First-principles data

hybrid DFT (HSE06) predicts that In8 S1 Se3 in No. 8 has a formation energy of -0.3 eV/atom. PET-OMat-S (machine-learned potential) gives Ge1 Ni2 Zn3 in No. 227 a formation energy of -0.2 eV/atom. AM05 gives Ca1 H4 O6 Se1 in No. 15 (remark: doubtful: it includes the strain energy of another functional's geometry) a formation energy of -1.4 eV/atom. In the lab, it shows a formation enthalpy of -407.9 kcal/mol (298 K). r²SCAN+SOC gives Al2 As1 In3 P4 in No. 44 (remark: doubtful: it includes the strain energy of another functional's geometry) a formation energy of -0.5 eV/atom. rVV10 predicts that Mo1 S2 Te2 W1 in No. 10 has a formation energy of -0.4 eV/atom. vdW-DF2 gives Hf2GaC in R-3m (remark: doubtful: it includes the strain energy of another functional's geometry) a formation energy of -0.7 eV/atom. DFT (r2SCAN) gives Co4PtNi15 in P4/mmm a formation energy of 0.0 eV/atom. DFT (PBEsol) predicts that LaCu2F6 in C2/m has a formation energy of -2.5 eV/atom. DFT-LDA predicts that W7Cr6 in R-3m (remark: doubtful: it includes the strain energy of another functional's geometry) has a formation energy of 0.1 eV/atom. DFT (r2SCAN) gives Cd3 Cu6 Ga2 Mg1 in No. 156 a formation energy of -0.1 eV/atom. PET-OMat-S (machine-learned potential) predicts that Ag2Fe2Rh8Al3Ga in I4/mmm has a formation energy of -0.4 eV/atom. OFR2 predicts that Cr2 Si2 Yb1 in No. 139 (remark: doubtful: it includes the strain energy of another functional's geometry) has a formation energy of -0.3 eV/atom. DFT-LDA predicts that Co1 Fe4 Mn3 in No. 25 (remark: doubtful: it includes the strain energy of another functional's geometry) has a formation energy of -0.1 eV/atom. DFT (PBEsol) gives irarsite (IrAsS) in No. 198 a formation energy of -0.7 eV/atom. DFT-LDA predicts that As2 B1 Ga2 Sb1 in No. 44 (remark: doubtful: it includes the strain energy of another functional's geometry) has a formation energy of -0.1 eV/atom. DFT (PBEsol) predicts that Ca6Pt2Au in P-31m has a formation energy of -0.6 eV/atom. DFT-LDA predicts that Al5 Ni2 Pt2 Ru1 in No. 99 (remark: doubtful: it includes the strain energy of another functional's geometry) has a formation energy of -0.8 eV/atom. r²SCAN+D3(BJ)-ATM gives a free-standing 2D crystal of Nb1 S5 V1 in No. 11 (1-layer) a formation energy of -1.0 eV/atom. r²SCAN+SOC gives Al1 In1 Te2 in No. 160 a formation energy of -0.4 eV/atom. PET-OMAD-S (machine-learned potential) predicts that AlInB4SbAs5 in Cm has a formation energy of 0.2 eV/atom. SG4 predicts that Pb2 Se9 Sn3 Sr1 in No. 5 (remark: doubtful: it includes the strain energy of another functional's geometry) has a formation energy of -0.5 eV/atom. GAM predicts that Cr1 Cu1 Se4 Sn1 in No. 74 has a formation energy of -0.2 eV/atom. MS-B86bl predicts that In1 S1 Te1 in No. 14 (remark: doubtful: it includes the strain energy of another functional's geometry) has a formation energy of -0.3 eV/atom. r²SCAN+SOC gives Au3 Sn2 Sr1 in No. 12 (remark: doubtful: it includes the strain energy of another functional's geometry) a formation energy of -0.5 eV/atom.